Calculated properties

| crystal | space group | system | functional | remark | result |
|---|---|---|---|---|---|
| zinc-blende GaAs | - | complex formed by a H interstitial defect and a substitutional Se impurity at the As site, net magnetization 0 μB (q = +2), 1 μB (q = +1), metastable geometry for q = +1 | HISS + one-dimensional multiphonon theory with HSE06 coupling | one charge is never the lowest (negative U); the pair isn't bound at some charges; such values missed their lab check badly, and real capture can be far faster | σ_p (direct multiphonon, 300 K, q = +1) 9.3e-21 cm² |
| theta-Al2O3 | - | missing Al atom, Al site with O coordination number 4 and average bond distance 1.77 Å, supercell moment 1 μB for charge -2, 0 μB for charge -3 | DD-r2SCAN + one-dimensional multiphonon theory with HSE06 coupling | an unsure charge correction; from an extrapolated curve; such values missed their lab check badly, and real capture can be far faster | σ_p (direct multiphonon, 300 K, q = -3) 7.3e-18 cm² |
| quartz-type GeO2 | - | substitutional Al impurity at the Ge site, net magnetization 2 μB (q = +1), 1 μB (q = 0), metastable geometry for q = 0 | r2SCAN + one-dimensional multiphonon theory with HSE06 coupling | one charge would lose its carrier to a band; from an extrapolated curve; such values missed their lab check badly, and real capture can be far faster | σ_p (direct multiphonon, 300 K, q = 0) 1.2e-17 cm² |
| cubic GaP | - | substitutional Pd impurity at the Ga site, total magnetization (μB): 1 for q = -2, 0 for q = -3 | HSE06 + one-dimensional multiphonon theory | such values missed their lab check badly, and real capture can be far faster | direct NMP electron capture cross section, 300 K, charge state -2 1.7e-18 cm²; direct NMP electron capture cross section, 150 K, charge state -2 1.9e-19 cm²; direct NMP electron capture cross section, 450 K, charge state -2 4.2e-18 cm²; C_n (300 K, direct multiphonon capture, defect charge q = -2 before capture) 3.2e-11 cm³/s; E_a of the electron capture cross section around 300 K, defect initially in charge state -2 0.07 eV |
| HfZrO4 | Pc | O self-interstitial, total magnetization (μB): 1 for q = -1, 0 for q = -2 | r2SCAN + one-dimensional multiphonon theory with HSE06 coupling | one charge is never the lowest (negative U); such values missed their lab check badly, and real capture can be far faster | direct NMP electron capture cross section, 300 K, charge state -1 1.2e-22 cm² |
| wurtzite GaN | P63mc | F on N's site next to Mn on Ga's site, net spin 4 μB at charge +2 and 5 μB at charge +1 | DD-r2SCAN + one-dimensional multiphonon theory with HSE06 coupling | other routes probably dominate; such values missed their lab check badly, and real capture can be far faster | direct NMP electron capture cross section, 300 K, charge state +2 2.1e-24 cm² |
| hexagonal La2O3 | - | substitutional N impurity at the O site, net magnetization 0 μB (q = +1), 1 μB (q = 0), metastable geometry for q = 0 | HISS + one-dimensional multiphonon theory with HSE06 coupling | one charge is never the lowest (negative U); such values missed their lab check badly, and real capture can be far faster | direct NMP electron capture cross section, 300 K, charge state +1 1.8e-14 cm² |
| wurtzite AlN | P63mc | S on N's site next to a vacancy of Al, net spin 2 μB at charge 0 and 1 μB at charge -1, in a metastable form at charge -1 | DD-r2SCAN + one-dimensional multiphonon theory with HSE06 coupling | from an extrapolated curve; other routes probably dominate; such values missed their lab check badly, and real capture can be far faster | σ_p (direct multiphonon, 300 K, q = -1) 5.6e-21 cm² |